Calculated properties

Task: estimate the HSE06 result for C on Se's site in free-standing monolayer SnSe (puckered) (remark: a charge is only barely stable).
Answer: most stable charge with Fermi level in mid gap 0.00 e, highest stable charge 2 e and lowest stable charge -2 e

Q: What does PBEsol give for lanthanum-doped wurtzite AlN, 25% of cation sites, column-ordered along the c direction (Al36La12N48 periodic cell, no epitaxial constraint, relaxed lattice) (remark: not checked against measurements)?
A: The lattice constant a is 3.309 Å and the lattice constant c is 5.264 Å.